Calculated properties

crystal; system; method; remark; NH2 binding energy (positive = bound) vs. the free radical, charge state 0 before and after [eV]; binding energy (positive if bound) relative to a free NH2 radical (Fermi level at the VBM of Si0.75Ge0.25) [eV]; binding energy (positive if bound) relative to a free NH2 radical (Fermi level at mid-gap of Si0.75Ge0.25) [eV]; binding energy (positive if bound) relative to a free NH2 radical (Fermi level at the CBM of Si0.75Ge0.25) [eV]
Si dangling bond (backed by one Ge, one O and one Si) with added NH2 near the interface of HfO2/SiO2 on Si0.75Ge0.25(001) strained to Si; distance into Si0.75Ge0.25 from interface 1: 0.6 Å (upper (001) face of Si0.75Ge0.25, SiO2 overlayer); HISS; "one site in one model; the site was built around H, so may be tight; a lower structure may be missing; not checked against measurements"; 3.97; 3.63; 3.97; 3.97